PBEsol (partly with r2SCAN force constants) + T-matrix and Boltzmann transport gives Cr substituting for In in bixbyite In₂O₃ [Ia-3, No. 206] (C2-symmetric In site, charge +1, 2 unpaired electrons, no free-carrier scattering) (remark: the same calculation in r2SCAN missed its lab check on dopants that give free carriers; the defect's scattering is probably a little low; leaves out scattering by the defect's spin or reorientation) a defect concentration giving ΔκL/κL,0 = −10% at 300 K of 1.6e+20 cm⁻³.
r2SCAN+rVV10 predicts that the reaction SiH2Cl2(g) + H* → SiH2Cl* + HCl(g) (exchange with a surface group; the two bonds swap partners) at a surface Ge atom on (111) face of germanium capped with hydrogen atoms (1.25 nm² surface cell) (remark: not checked against measurements) has a forward reaction barrier from the adsorbed state of 1.91 eV, a ΔETS with reactants at infinite separation as reference of 1.70 eV, an Ea,rev (from adsorbed products) of 1.38 eV and a max(Ej − Ei) over all states i and later states j of the reaction path, including the desorbed state of 1.91 eV.
rev-vdW-DF2//r2SCAN+rVV10 predicts that the reaction O-H* + Si2Cl6 → O-Si(SiCl3)Cl2* + HCl (first ligand exchange; SiCl3 = trichlorosilyl) on amorphous SiO2 with 4.1 OH per nm² (1.45 nm² cell) (remark: not checked against measurements; one patch of a glass that a learned potential made) has an adsorption energy prior to reaction, negative for binding of -0.70 eV, an energy of the separated products relative to the separated reactants of -0.49 eV, an energy of the separated products relative to the separated reactants, at the best site found of -0.60 eV, a reaction energy ΔE, separated reactants → adsorbed products (before desorption) of -0.86 eV and a desorption energy of the volatile product of 0.37 eV.
rev-vdW-DF2 predicts that an ordered monolayer of the amine C6H7N (R-NH2 → RNH2*, R = phenyl) on pristine Cu₂O(111) (remark: this kind of calculation missed its lab check; a non-stoichiometric surface may be more stable; at one density or more, not every molecule is bonded to the surface; at one density or more, includes a rearrangement of the surface) has a grafting density σ with the lower energy per molecule (tested at 3.23 and 4.84) of 3.23 molecules/nm².
r2SCAN+rVV10 + harmonic transition-state theory on rescaled r2SCAN geometries and vibrations predicts that O diffusing interstitially in AlRh [Pm-3m, No. 221] (p(O₂) = 1 bar, dilute-solution approximation, compound formation neglected) (remark: not checked against measurements) has a common logarithm of the permeability coefficient in atoms per metre per second at 100 °C of 9.5, a common logarithm of the permeability coefficient in atoms per metre per second at 400 °C of 13.3 and a common logarithm of the permeability coefficient in atoms per metre per second at 800 °C of 15.2.
HSE06 predicts that C substituting for Al in AlN (lowest-energy structure taken separately for each charge) (remark: a charge isn't stable at this strain; not checked against measurements) has a defect level E(+1/0) − Ev, hydrostatic strain with ΔV/V₀ = -1.5% of 4.053 eV and a (+1/0) charge transition level above the VBM at -2% biaxial strain in the (001) plane of 4.469 eV.
LAK on r2SCAN geometries gives an In atom (bonded to 6 O at 2.10 to 2.50 Å) in amorphous In-Ga-Zn oxide (In:Ga:Zn = 1:4:1) (defect-free, quenched sample 1) (remark: such values missed their lab check, which had only other elements; a learned potential made the glass) a ¹¹⁵In quadrupolar coupling constant C_Q of -240 MHz.
HSE06 gives Bi substituting for Si in beta-N₄Si₃ [P6₃/m, No. 176] (N↑ − N↓ equivalent to 0 μB at q = +1 and 1 μB at q = 0) (remark: one charge is never the lowest (negative U); such barriers missed their lab check, and real ones can be far lower) a classical electron trapping barrier from configuration-coordinate potential energy curves, defect charge +1 before capture of 2.23 eV, an Eb (Marcus), electron capture, q = +1 of 2.11 eV, a classical hole-capture energy barrier from the crossing of the configuration-coordinate curves, initial charge 0 of 0.59 eV and an Eb (Marcus), hole capture, q = 0 of 0.47 eV.
B3LYP-D4/C-PCM predicts that the aqueous cleavage of the Si-O bond of Si(CH3)(OH)2-OSiH3 (a cluster model of a low-k organosilicate) by water (helped by H2SO4) (3 further explicit waters, etchant at 1 mol/L, its parts already together, associative path) (remark: this method missed its lab check) has a ΔG at 25 °C from the lower to the upper of the two points defining the ωB97M-V barrier of 82.9 kJ/mol.
ωB97M-V//ωB97X-D3(BJ) predicts that H⁺ elimination from SiHI₂⁺ in vacuum to yield SiI₂ (remark: not checked against measurements) has a dissociation energy D_0 of 8.12 eV.
RPBE//r2SCAN+rVV10 predicts that the etch step (*Si)SiF3 + F(g) → *Si• + SiF4(g) (F• breaking the last Si-Si back bond; once the site has reacted with 2 F2) on Si0.5Ge0.5(100)-(2×1), with one F on each dimer atom (at a site where one Si atom starts bonded to F at 1.56, F at 1.59, F at 1.60, Si at 2.34 Å, 1.22 nm² cell) (remark: r2SCAN+rVV10 missed its lab check on barriers; its electronic state is in doubt; no saddle was found; one random arrangement of the alloy; semilocal DFT tends to lower or remove radicals' barriers) has a largest cumulative energy rise from any state to a later one on the reaction and desorption pathway of 0.00 eV.
HSE06 gives an O dangling bond (backed by one Si) near the interface of SiO2 on the polar faces of 4H-SiC (3.3 Å into the amorphous SiO2 from interface 1, the Si face, (0001), of 4H-SiC against SiO2, total charge 0, reaction: O-H → bare O + H on a nearby anion) (remark: one path at one site in one model; not checked against measurements) a forward barrier height of 2.64 eV.
HSE06 gives As on O's site in alpha-Al2O3 [R-3c] (charge 0, spin 1/2, about C2 symmetry, nucleus: Al with 5 O at 1.76 to 2.17 Å and 1 As at 2.15 Å, 2.15 Å from the atom with the most spin, mean of 2 alike) (remark: the isotropic part lacks core polarization) an aluminum-27 A-tensor principal value closest to zero of -22.6 MHz, an intermediate-magnitude principal value of the ²⁷Al hyperfine tensor of -25.2 MHz and a largest-magnitude principal value of the ²⁷Al hyperfine tensor of -26.3 MHz.
TASK on r2SCAN geometries gives the Holt IDB on the (10-10) plane of AsIn [P6₃mc, No. 186] (after in-plane rigid-body translation from the ideal structure, repeat period 30 Å) (remark: not checked against measurements) a calculated band-gap shrinkage of 0.311 eV, a valence band maximum relative to that of the perfect crystal of 0.244 eV and a CBM shift relative to the perfect crystal of -0.067 eV.
HSE06 on r2SCAN+rVV10 geometries predicts that HfO₂ (polar orthorhombic Pca2₁) doped with Mg on 3.12% of the cation sublattice and charge-balanced by vacancies on 1.56% of O sites (film orientation (111), biaxial strain +2%, one Hf₃₁MgO₆₃ SQS, switching path: uniform, via Pbcm, oxygen through the cation planes) has a calculated Eg (at the transition state) of 5.12 eV.
r2SCAN+rVV10 gives the reaction Me* → CH2* + H* (ligand's decomposition on a metal; following CH4 → Me* + H) on pristine Mo(110) surface (1.12 nm² surface cell) an Ea of 0.68 eV and a backward reaction barrier of 0.89 eV.
ωB97M-V//ωB97X-D3(BJ) predicts that the oxidative-addition channel of the gas-phase Ir(acac)(CO) + CH₃CH₂I reaction leading to Ir(C₂H₅)(acac)I(CO) (acac: acetylacetonate) (remark: this method missed its lab check on activation energies; backside and radical paths weren't searched) has an enthalpic barrier at 298 K from infinitely separated reactants along the singlet reaction path of -51.0 kJ/mol.
CCSD(T)//ωB97X-D3(BJ) predicts that H⁻ formation from gaseous WHCl by electron-induced ion-pair dissociation, leaving WCl⁺ (remark: not checked against measurements) has a thermodynamic threshold (T = 0 K) of 10.15 eV.
rev-vdW-DF2 gives SiH₃CH₂CHCH₂ adspecies on the Si termination of NiSi₂(111) (remark: this method missed its lab check on binding energies) an adsorption Gibbs free energy ΔG_ads(T, p) at T = 200 °C and p = 10 Pa, harmonic approximation of 0.34 eV, an adsorption Gibbs free energy ΔG_ads(T, p) at T = 300 °C and p = 10 Pa, harmonic approximation of 0.62 eV and an adsorption Gibbs free energy ΔG_ads(T, p) at T = 400 °C and p = 10 Pa, harmonic approximation of 0.91 eV.
transition-state theory on optB88-vdW//r2SCAN+rVV10 gives bis(ethylcyclopentadienyl)ruthenium adsorbed on a full inhibitor layer of aniline (bound by aniline → C6H6N* + ½ H2; 1.9 per nm²) on bare Ru(0001) (1.57 nm² cell) (remark: not checked against measurements; with estimated vibrations) an Arrhenius desorption activation energy of the intact molecule at 250 °C of 1.04 eV, a decadic logarithm of the molecular desorption rate constant in s⁻¹ at 150 °C of 5.8, a decadic logarithm of the molecular desorption rate constant in s⁻¹ at 250 °C of 8.2 and a decadic logarithm of the molecular desorption rate constant in s⁻¹ at 350 °C of 9.8.
r2SCAN on r2SCAN+rVV10 geometries gives a freestanding (001)-oriented Hf₀.₅Zr₀.₅O₂ thin film 6 cation layers thick, cut from the ferroelectric orthorhombic Pca2_1 phase (polar axis c, Hf and Zr in alternate planes, 1×2 cell, with 2 × (OH⁻ added on the positive face and H⁺ added on the negative face), doped with 2 N for O and 1 O vacancy per 53 Å² cell, dopants in the outermost cation layer at the polarization's positive face) (remark: not checked against measurements; includes a lasting rearrangement of the host; sensitive to the arrangement of H) a ΔE_vac(doped) − ΔE_vac(undoped) with ΔE_vac taken as positive minus negative polar face of 0.36 eV.
r2SCAN+rVV10 gives an isolated W atom on suspended defect-free single-layer 2H-MoS₂, strained 2% biaxially in tension (at its adsorption site) a Hirshfeld moment on W of 0.00 μ_B, a total spin magnetic moment of 0 μ_B and a nearest-neighbour W–S distance of 2.29 Å.
PBE0-D3(BJ) on r2SCAN+rVV10 geometries predicts that one Ar atom in F-doped silicon oxide (SiOF) with 7 at.% F (amorphous Si₃₆F₈O₆₈ model) (most stable location in one simulation box, center-to-nearest-atom distance in undisturbed glass: 3.15 Å, shortest contact: Ar···F 3.17 Å) (remark: not checked against measurements; the glass is a bond-switching model) has a ΔE_sol (free gas → dissolved state, negative if exothermic) of -0.24 eV.
r2SCAN-D4//ωB97X-D3(BJ) predicts that the gas-phase dissociative ionization e⁻ + Si(allyl)H3 → SiH3 + allyl⁺ + 2 e⁻ (remark: not checked against measurements) has a thermodynamic threshold (T = 0 K) of 10.97 eV.